First-principles data

compound; space group; method; result
intermetallic Rh3Pd2Pt3; C2/m, no. 12; r2SCAN+SOC; "orbital moments (spins along [1 0 −0.38], Pd) 0.004 μB; orbital moments (spins along b, Pd) 0.023 μB"
lanthanum iron rhodium silicide (LaFeRhSi2); I-4m2, no. 119; r2SCAN+SOC; "orbital moments (spins along b, Rh) 0.003 μB; orbital moments (spins along b, Si) -0.001 μB"
intermetallic ScFe2Al4; I4/mmm, no. 139; r2SCAN+SOC; "orbital moments (spins along [110], Sc) -0.007 μB; orbital moments (spins along [110], Fe) 0.053 μB; orbital moments (spins along [1 −1 0], Sc) -0.005 μB; orbital moments (spins along [1 −1 0], Fe) 0.049 μB"
CrSiF6; P-1, no. 2; r2SCAN+SOC; orbital moments (spins along [1 0.46 −0.55], Cr) -0.012 μB
LaFePoO6; P-31c, no. 163; r2SCAN+SOC; "orbital moments (spins along [0.08 0 1], Fe) 0.015 μB; orbital moments (spins along [1 0 −0.02], Fe) 0.014 μB"
Li3Mn2ScSe6; C2/m; r2SCAN+SOC; "orbital moments (spins along b, Mn) 0.022 μB; orbital moments (spins along b, Sc) 0.003 μB; orbital moments (spins along [1 0 0.23], Mn) 0.021 μB; orbital moments (spins along [1 0 0.23], Sc) 0.002 μB"
intermetallic MnFeSn4; I4/mcm, no. 140; r2SCAN+SOC; "orbital moments (spins along [110], Mn) 0.032 μB; orbital moments (spins along [110], Fe) 0.076 μB; orbital moments (spins along [1 −1 0], Mn) 0.032 μB; orbital moments (spins along [1 −1 0], Fe) 0.074 μB"
manganese titanium sulfide (Mn2TiS4); C2/m, no. 12; r2SCAN+SOC; "orbital moments (spins along b, Mn) 0.005 μB; orbital moments (spins along [0.48 0 1], Mn) 0.005 μB"